Formula  Case  Method  Remark  Built-in voltage (Φ_Bn,top − Φ_Bn,bottom)/q at D = 0 [V]
orthorhombic (Pca2_1) Hf0.5Zr0.5O2(001) ferroelectric capacitor with Mo(110) electrodes at zero bias  t = 8 cation layers, cation-ordered, Mo (bcc) strained to lattice-match the film, abrupt monodomain model, P = 0 for cubic fluorite, 1/2 excess F per outermost cation site at the upper interface  RPBE on r2SCAN+rVV10 geometries  not checked against measurements; such voltages were far off in lab checks, mostly with the wrong sign  -0.01
orthorhombic (Pca2_1) Hf0.5Zr0.5O2(111) ferroelectric capacitor with Ru(0001) electrodes at zero bias  6 cation planes thick, ordered alloy, hcp Ru strained to fit the film, abrupt single-domain model, polarization counted from cubic fluorite, with 1/2 F added for each outermost cation at its top interface  PBEsol on r2SCAN+rVV10 geometries  not checked against measurements; such voltages were far off in lab checks, mostly with the wrong sign  -0.02
orthorhombic (Pca2_1) Hf0.5Zr0.5O2(001) ferroelectric capacitor with W(110) electrodes at zero bias  8 cation planes thick, ordered alloy, bcc W strained to fit the film, abrupt single-domain model, polarization counted from cubic fluorite, with Ti in place of all the outermost cations at its top interface  RPBE on r2SCAN+rVV10 geometries  not checked against measurements; such voltages were far off in lab checks, mostly with the wrong sign  0.06
ferroelectric o-phase (Pca21) Hf0.5Zr0.5O2 (001) layer between two grounded Ti-terminated TiN (111) contacts  8 cation planes thick, ordered alloy, rock-salt TiN strained to fit the film, abrupt single-domain model, polarization counted from cubic fluorite, with 1 O removed for each outermost cation at its top interface  TASK on r2SCAN+rVV10 geometries  not checked against measurements; a band edge is near the Fermi level in r2SCAN+rVV10, so carriers may spill into the film; such voltages were far off in lab checks, mostly with the wrong sign  -0.18
tetragonal (P4mm) PbTiO3(001) sandwiched between short-circuited Pt(001) electrodes  17 cation planes thick, ending in TiO2, fcc Pt strained to fit the film, abrupt single-domain model, with Hf in place of all the outermost cations at its top interface  r2SCAN+rVV10  not checked against measurements; such voltages were far off in lab checks, mostly with the wrong sign  0.31
tetragonal (P4mm) PbTiO3(001) sandwiched between short-circuited V(001) electrodes  16 cation planes thick, ending in TiO2 below and PbO above, bcc V strained to fit the film, abrupt single-domain model  LDA on r2SCAN+rVV10 geometries  not checked against measurements; the electrode is strained by up to 7.9%; carriers spilled into the film in r2SCAN+rVV10, so barriers and fields reflect a pinned band edge, not the interface; sensitive to the k-mesh; such voltages were far off in lab checks, mostly with the wrong sign  0.20